CaPdGeSi2 (I4mm) | PBEsol (remark: without LO-TO splitting) | highest optical phonon frequency at Γ: 326 cm⁻¹
Ta4GeSn3 (P-43m) | rev-vdW-DF2 (remark: without LO-TO splitting) | highest optical phonon frequency at Γ: 234 cm⁻¹
Ta2HfC3 (Immm) | PBEsol (remark: without LO-TO splitting) | highest optical phonon frequency at Γ: 651 cm⁻¹
MnPtCu2 (I4/mmm) | HSE06 (remark: without LO-TO splitting) | highest optical phonon frequency at Γ: 227 cm⁻¹
CaY2InO (P4/mmm) | HSE06 (remark: without LO-TO splitting) | highest optical phonon frequency at Γ: 362 cm⁻¹
MnAg2AuS4 (I-42m) | MACE-MPA-0 (machine-learned potential) (remark: doubtful: it relaxed to a cell whose proportions differ from the given one's by over 8%; without LO-TO splitting) | highest optical phonon frequency at Γ: 345 cm⁻¹
NiAuAgIn (I-4m2) | PBEsol (remark: doubtful: differences from other cells or methods may come from unequal k-meshes, smearings or other settings; without LO-TO splitting) | highest optical phonon frequency at Γ: 177 cm⁻¹
SnGe3S8 (P-4) | PET-MAD-S 1.6 (machine-learned potential) (remark: without LO-TO splitting) | highest optical phonon frequency at Γ: 398 cm⁻¹
PbCd4Se5 (Imm2) | PET-MAD-S 1.6 (machine-learned potential) (remark: without LO-TO splitting) | highest optical phonon frequency at Γ: 184 cm⁻¹
MnMoF6 (R-3) | r²SCAN (remark: doubtful: the run may have ended in a false, metastable or unconverged electronic or spin state; without LO-TO splitting) | highest optical phonon frequency at Γ: 505 cm⁻¹
TaS (R-3m) | r²SCAN (remark: without LO-TO splitting) | highest optical phonon frequency at Γ: 177 cm⁻¹
TaSiP (P4/nmm) | PET-MAD-S 1.6 (machine-learned potential) (remark: without LO-TO splitting) | highest optical phonon frequency at Γ: 456 cm⁻¹
Ni3CuSn2 (P6/mmm) | SevenNet-l3i5 (machine-learned potential) (remark: without LO-TO splitting) | highest optical phonon frequency at Γ: 278 cm⁻¹
Mn2Fe2HfZrSi4 (C222), +1.8% shear strain between [010] and [001] | PBEsol (remark: without LO-TO splitting) | highest optical phonon frequency at Γ: 514 cm⁻¹
NaTaSe2 (P-6m2) | PBEsol (remark: without LO-TO splitting) | highest optical phonon frequency at Γ: 269 cm⁻¹
PbTa2O6 (C2/m) | MACE-MPA-0 (machine-learned potential) (remark: without LO-TO splitting) | highest optical phonon frequency at Γ: 805 cm⁻¹